Calculated properties

RuPdSb in F-43m by PET-OMat-S (machine-learned potential) => shear modulus (VRH average) 44.98 GPa, E_VRH 122.6 GPa, stiffness matrix element C11 213.9 GPa, stiffness matrix element C12 116.1 GPa, stiffness matrix element C44 42.52 GPa, VRH Poisson's ratio 0.363
Fe₇Ni in I4/mmm, No. 139 by DFT (PBEsol) => a 3.954 Å, lattice parameter c 11.26 Å, ρ_calc 8.481 g/cm³, mean nearest-neighbour distance 2.422 Å
ferric antimonate in I4₁md, No. 109, -2.4% (001) biaxial strain by r2SCAN meta-GGA => magnetic moment 0.0 μB per atom
WAlO₄ in Imm2, No. 44 by DFT (PBEsol) => formation energy per atom -2.4 eV/atom
tetrafluorogermane in I4̄3m, No. 217, pressure: 3 GPa by r2SCAN+D3(BJ) => median photon energy of the optical transitions 14.36 eV
ordered Sr₀.₂₅Ba₀.₇₅Au in P3m1, No. 156 by DFT-LDA => DOS within ~0.2 eV of E_F 0.629 states/eV per atom
ScMnH₅ in C2/c, No. 15 by HSE06 hybrid DFT (remark: doubtful) => average volume per atom 7 Å3/atom
HgCd4Se5 in I-4 by DFT (PBEsol) => bulk modulus B 52 GPa
FeNi₂Te₄ in C2/m, No. 12 by PET-OMat-S (machine-learned potential) => bulk modulus B 62 GPa
silver aluminum disulfide in P3m1, No. 156, uniaxial [112̄0] strain of +1% by PET-OMat-S (machine-learned potential) (remark: doubtful: this method may have relaxed the cell to another structure than the given one) => E(ε) − E(0) -1.602 meV per atom, axial stress under uniaxial loading (tensile positive) 0.713 GPa
carbon ditelluride in Pbcn, No. 60 by HSE06+D3 (remark: doubtful) => electron effective mass m* 0.74 m_0
Ti₂Ni₃Cu₃ in R32, No. 155 by DFT (PBEsol) => average volume per atom 12 Å3/atom
VCo₂Ge in Fm3̄m, No. 225 by PBEsol+SOC => magnetic moment 0.7 μB per atom
ordered YP₀.₈Sb₀.₂ in R3̄m, No. 166 by SevenNet-l3i5 (machine-learned potential) => average volume per atom 24 Å3/atom
CuCo₂Sn₂ in Pmma, No. 51, +1.6% (100) biaxial strain by PBEsol+DMFT => calculated energy band gap 0.0 eV
Mg₂V₃O₈ in C2/m, No. 12, +1.5% (001) biaxial strain by HSE06 hybrid DFT => average volume per atom 10 Å3/atom